First-principles data

InHf₂C MAX phase | MACE-MPA-0 (machine-learned potential) | formation energy: -0.7 eV/atom
ordered InP₀.₂Sb₀.₈ (R3m, No. 160) | SCAN (remark: doubtful: it includes the strain energy of another functional's geometry) | formation energy: -0.2 eV/atom
AlGa2P2As (Imm2) | revPBE | formation energy: -0.5 eV/atom
wurtzite Si₀.₅Ge₀.₅ (P6₃mc, No. 186) | PBE (remark: doubtful: it includes the strain energy of another functional's geometry) | formation energy: 0.0 eV/atom
ZnBe₃Se₄ (P4̄3m, No. 215) | r²SCAN | formation energy: -0.9 eV/atom
ordered GaTe₀.₅Se₀.₅ (P6̄m2, No. 187) | PBEsol+D3(BJ) (remark: doubtful: it includes the strain energy of another functional's geometry) | formation energy: -0.4 eV/atom
IrNi3Si4 (Pm) | PBE | formation energy: -0.5 eV/atom
Sc₂Te₃ (R3̄m, No. 166) | LDA | formation energy: -1.2 eV/atom
SnPbCs₂I₆ (P4/mmm, No. 123) | PBEsol (remark: doubtful: it includes the strain energy of another functional's geometry) | formation energy: -1.1 eV/atom
ordered In₀.₂₅Ga₀.₂₅Al₀.₅N (P4̄2m, No. 111) | SevenNet-l3i5+D3(BJ) (machine-learned potential) | formation energy: -0.9 eV/atom
MoTi (Pm3̄m, No. 221) | PBE | formation energy: 0.0 eV/atom
Cd2Hg2STe3 (Pm) | PET-OMAD-S+D3(BJ) (machine-learned potential) | formation energy: -0.2 eV/atom
Ag₃SBr (R3, No. 146) | LDA | formation energy: -0.2 eV/atom
TiSi₃C₄ (P3m1, No. 156) | rSCAN (remark: doubtful: it includes the strain energy of another functional's geometry) | formation energy: -0.3 eV/atom
Ga4Al2NAs5 (P3m1) | PBE (remark: doubtful: it includes the strain energy of another functional's geometry) | formation energy: -0.2 eV/atom
SnNiIn₂ (Fm3̄m, No. 225) | PBEsol | formation energy: 0.3 eV/atom
In₂CaLi (F4̄3m, No. 216) | revPBE | formation energy: -0.3 eV/atom
MgVF5 (C2/c) | PBE+U | formation energy: -3.5 eV/atom
SnNi₂Pd (Fm3̄m, No. 225) | RPBE | formation energy: -0.2 eV/atom
In2AlNSb2 (I-4m2) | SCAN (remark: doubtful: it includes the strain energy of another functional's geometry) | formation energy: 0.1 eV/atom
ordered Hg₀.₂₅Zn₀.₇₅Se (P3m1, No. 156) | PET-OMat-S+D3(BJ) (machine-learned potential) | formation energy: -0.5 eV/atom
Nb₂AlLaO₈ (C2, No. 5) | PBEsol (remark: doubtful: it includes the strain energy of another functional's geometry) | formation energy: -2.9 eV/atom
GaTlTe₂ (P4/mmm, No. 123) | MACE-MPA-0 (machine-learned potential) | formation energy: -0.1 eV/atom
ordered Sc₀.₅Al₀.₅N (P3m1, No. 156) | PBE | formation energy: -1.4 eV/atom